Calculated properties

MgCu2-type SrAl2 by DFT-PBEsol → bulk elastic modulus 52 GPa
Te (space group P4/mmm) by DFT-PBE → bulk elastic modulus 51 GPa [expt.: Te (P3121): bulk modulus 23 GPa (298 K, isothermal)]
YAl4N5 (space group I4/m) by DFT-PBE → bulk elastic modulus 207 GPa
NaLiS2 (space group P63/mmc) by DFT-PBEsol → bulk elastic modulus 33 GPa
AuCu3-type ScIn3 (space group Pm-3m) by vdW-DF-cx → bulk elastic modulus 62 GPa
Al4P3As (space group I-42m) by DFT-r2SCAN → bulk elastic modulus 87 GPa
Zr7NiSi8 (space group Pm) by MACE-MPA-0 (machine-learned potential) → bulk elastic modulus 126 GPa
disodium telluride (space group P63/mmc), pressurized to 0.5 GPa by MACE-MPA-0+D3(BJ) (machine-learned potential) → bulk elastic modulus 30 GPa
elemental iron (space group Fm-3m) by DFT-PBEsol (remark: doubtful) → bulk elastic modulus 319 GPa [expt.: Fe (Im-3m): bulk modulus 169.8 GPa (293 K, soft iron)]
pyrite-type titanium(IV) oxide (space group Pa-3) by SevenNet-0 (machine-learned potential) → bulk elastic modulus 233 GPa [expt.: TiO2 (rutile, P42/mnm): bulk modulus 203 GPa (isothermal, pressure derivative assumed 4, static compression)]
In2GaP3 (space group Cc) by DFT-PBE → bulk elastic modulus 62 GPa
TaNbPt6 (space group P4/mmm) by PET-OMat-S (machine-learned potential) → bulk elastic modulus 258 GPa
BaAl2RuO6 (space group P21/m) by MACE-MPA-0 (machine-learned potential) → bulk elastic modulus 49 GPa
HfZr3CN3 (space group R3m) by PET-MAD-S 1.6 (machine-learned potential) → bulk elastic modulus 205 GPa
Ag2Hg (space group P6/mmm) by PBE+D3(BJ) → bulk elastic modulus 90 GPa
GeSnO3 (space group Pm-3m) by DFT (LDA) → bulk elastic modulus 184 GPa